Computed values

cubic Cs2LiTiF6 (Fm-3m, no. 225), at 3 GPa by DFT-PBEsol => lattice parameter a 8.358 Å, density ρ 4.945 g/cm^3, mean NN distance 2.202 Å, average Li-site bond length (6 nearest neighbors) 2.191 Å
BiSb5Se9, sheet, +2.4% uniaxial strain in its plane, at right angles to a shortest lattice vector by WC => VBM depth below vacuum 5.46 eV
orthorhombic In3P2As (C222_1, no. 20) by PBEsol+D3 => V/N 26.3 Å3/atom
D022 TaAl3 (I4/mmm), +2% uniaxial strain along [001] by DFT-PBE => min. optical phonon freq. at Γ (imag. as negative) 148.3 cm^-1
orthorhombic MgZn3S4 (Pmm2, no. 25), +2% biaxial strain in the (001) plane by DFT-PBE => V/N 21.2 Å3/atom
Zr2SnPtSe8, two-dimensional structure by DFT-PBE => VBM depth below vacuum 5.60 eV
trigonal Li13Sn5 (P-3m1, no. 164) by DFT-r2SCAN => lattice parameter a 4.687 Å, unit cell dimension c 17.03 Å, density ρ 3.504 g/cm^3, mean NN distance 2.799 Å [lab value: a = 4.7, c = 17.12 Å (trigonal), density = 3.46 g/cm³]
trigonal In4TeSe2S (P3m1, no. 156) by SevenNet-0+D3(BJ) (machine-learned potential) (remark: without LO-TO splitting) => ω_max(Γ) 249 cm^-1